Simulation summary

Task: estimate the GGA-PBEsol result for orthorhombic Sn<sub>3</sub>Ag<sub>2</sub>Co<sub>2</sub> [Amm2].
Answer: formation energy from the elements 0.22 eV atom⁻¹

Task: estimate the GGA-PBEsol result for orthorhombic Ga<sub>2</sub>CoHf [Cmcm].
Answer: formation energy from the elements -0.54 eV atom⁻¹

Task: estimate the GGA-PBEsol result for rhombohedral AlZr<sub>4</sub>N<sub>5</sub> [R-3m].
Answer: formation energy from the elements -1.76 eV atom⁻¹

Q: What does rVV10 give for monoclinic ZrSnSe<sub>2</sub>Te<sub>2</sub> [C2/m]?
A: The formation energy from the elements is -0.61 eV atom⁻¹.